Calculated properties

Compound  Space group  Case  Method  Remark  Result
PtNiSi2  Pmn21  -  LDA  -  density of states within about 0.2 eV of the Fermi level 0.271 states/eV per atom
GeSb$_2$Se$_4$  #166  -  PBEsol  without LO-TO splitting  highest zone-center phonon 201 cm⁻¹
InGaSe$_2$  #160  -  PBE+D3(BJ)  -  lowest optical phonon at the zone centre (negative if imaginary) 46.31 cm⁻¹
ε-Ti2N  P42/mnm  (001) surface, 7.5 Å film  PBEsol  -  surface energy 3.01 J/m²